Simulation summary

## rock-salt AgF in Fm-3m
HSE06 with spin-orbit coupling where it matters, averaged at 300 K results
⟨mh*⟩ (HSE06): 1.55 m_0

## CdGeP₂ chalcopyrite, carriers: holes
HSE06 with spin-orbit coupling where it matters, averaged at 300 K, over all directions results
⟨mh*⟩ (HSE06): 0.34 m_0

## AlSiP in P3m1, No. 156
HSE06 with spin-orbit coupling where it matters, averaged at 300 K, over all directions results
⟨mh*⟩ (HSE06): 0.74 m_0

## Si₁₆BC₁₄N in Pmm2, No. 25, carriers: holes
HSE06 with spin-orbit coupling where it matters, averaged at 300 K, over all directions results
⟨mh*⟩ (HSE06): 0.63 m_0

## Ga₄InZn₃Cd₂As₅S₅ in Pmm2, No. 25
HSE06 with spin-orbit coupling where it matters, averaged at 300 K, over all directions results
⟨mh*⟩ (HSE06): 0.25 m_0

## AgVO3 in Fmmm
HSE06 with spin-orbit coupling where it matters, averaged at 300 K, over all directions results
⟨mh*⟩ (HSE06): 1.28 m_0

## NaSbSe₂ in R3̄m, No. 166
HSE06 with spin-orbit coupling where it matters, averaged at 300 K results
⟨mh*⟩ (HSE06): 0.82 m_0

## InS in I4/mcm, No. 140, carriers: holes
HSE06 with spin-orbit coupling where it matters, averaged at 300 K, over all directions results
⟨mh*⟩ (HSE06): 0.48 m_0

## TiLi₂O₂ in R3m, No. 160
HSE06 with spin-orbit coupling where it matters, averaged at 300 K, over all directions results
⟨mh*⟩ (HSE06): 0.93 m_0

## SnGa₂ZnN₄ in P4̄2m, No. 111
HSE06 with spin-orbit coupling where it matters, averaged at 300 K, over all directions results
⟨mh*⟩ (HSE06): 0.80 m_0

## CuCaO₂ in Cmcm, No. 63, carriers: holes
HSE06 with spin-orbit coupling where it matters, averaged at 300 K results
remark: without spin-orbit coupling
⟨mh*⟩ (HSE06): 1.10 m_0